Computed values

We ran band alignment in G0W0 (on r²SCAN's bands) on an ordered Mg$_{0.75}$Zn$_{0.25}$Te(110) slab (P-43m) (against: water) and found that its EA (G0W0) is 3.49 eV, its E$_{CBM}$ − E(H⁺/H₂) at pH 7 (G0W0, vacuum energy scale) is 0.53 eV, its hole driving force for water oxidation (G0W0, pH 7) is 1.72 eV and its G₀W₀ minimum band-edge margin for overall water splitting at neutral pH on the lowest-energy surface is 0.53 eV. When CdMg$_{12}$TcTe$_{16}$Zn$_{2}$ (I-42m) is calculated with r²SCAN+rVV10, the density is 4.23 g/cm³, the energy relative to competing phases is 79 meV atom⁻¹ and the cohesive energy of the solid is 3.09 eV atom⁻¹. We ran r²SCAN+U+rVV10 on Mn$_{2}$O$_{5}$Te (P-1) and found that its G is 29 GPa and its modulus of elasticity is 75 GPa. When a H interstitial in MgTe (Fm-3m) is calculated with the study of a defect (r²SCAN, against HSE06's band edges), the defect formation energy at mid-gap under the most favorable growth conditions is 1.59 eV. We ran HSEsol on In$_{3}$O$_{7}$Sb (P-1) and found that its calculated direct band gap is 2.91 eV, its calculated band gap with SOC is 2.76 eV, its density is 7.35 g/cm³ and its energy relative to competing phases is 67 meV atom⁻¹. We ran r2SCAN on a CaInN$_{2}$Ni$_{6}$(311) slab (Fm-3m) (spin-restricted) and found that its surface energy γ is 1.17 J/m2. When Li6MgZnP (P3m1) is calculated with r2SCAN, the calculated VBM–CBM gap is 0.00 eV. When C$_{8}$Hf$_{4}$S$_{5}$Zr$_{8}$ (Pm) is calculated with r2SCAN, the density is 7.49 g/cm³, the energy relative to competing phases is 48 meV atom⁻¹, the cohesive energy of the solid is 7.22 eV atom⁻¹ and the density of states at the Fermi level is 0.19 per eV per atom. We ran r²SCAN+U on a H interstitial in Mg$_{9}$MnO$_{10}$ (Cmmm) and found that its single-atom hydrogen binding energy in the host is -3.25 eV, its volume change on inserting one H atom is 4.1 Å3 and its change in the cell's net magnetic moment due to a single hydrogen interstitial is 1 μB. When La$_{2}$O$_{11}$Si$_{2}$Ti$_{2}$ (P2$_{1}$/c) is calculated with r2SCAN, the magnetic moment is 0.00 Bohr magnetons per atom. When ReSTe (F-43m) is calculated with the study of doping limits (r²SCAN+rVV10, against HSE06's band edges), the p-type Fermi-level pinning energy above the valence-band maximum is -1.42 eV and the n-type pinning energy below the CBM is -0.55 eV. We ran r2SCAN on the (10-14) surface of Sc2CO (R-3m) (remark: on (10−14), N next to Sc, H to C) and found that its r2SCAN energy of NH$_{3}$ fragments coadsorbed on neighboring sites is -1.65 eV. We ran r2SCAN on a Co$_{5}$Rh$_{6}$Si(111) slab (P4/mmm) and found that its surface energy γ is 2.35 J/m2. When Hf$_{2}$Lu$_{2}$N$_{3}$ (R-3m) is calculated with r2SCAN, the magnetic moment is 0.00 Bohr magnetons per atom. When a Mn$_{6}$O$_{8}$Ti(111) slab (Fm-3m) is calculated with r2SCAN, the surface energy γ is 1.30 J/m2. When an AlAs$_{12}$In$_{14}$Sb$_{3}$(3-11) slab (P1) is calculated with r2SCAN, the surface energy γ is 0.55 J/m2.